| Compound | Symmetry | Functional | Remark | ΔHf [eV atom⁻¹] |
|---|---|---|---|---|
| SnGe12Si3 | Pm | SCAN | doubtful: it includes the strain energy of another functional's geometry | 0.04 |
| Mg4Se2I3Br | Cm | PBEsol+D3 | - | -1.58 |
| Be2Si2SbAs3 | C2 | PBEsol | - | -0.10 |
| BaYAlO4 | I4mm | HSE06 | - | -3.21 |
| VCrPt6 | P-6m2 | r2SCAN | - | -0.37 |
| La2Pd2ZnCd | P-3m1 | mBEEF | doubtful: it includes the strain energy of another functional's geometry | -0.69 |
| MgMnRh2 | Fm-3m | HSE06 | not the ground state; doubtful: it includes the strain energy of another functional's geometry | -0.57 |
| CuBiTe3 | Cmc21 | HSE06 | - | -0.17 |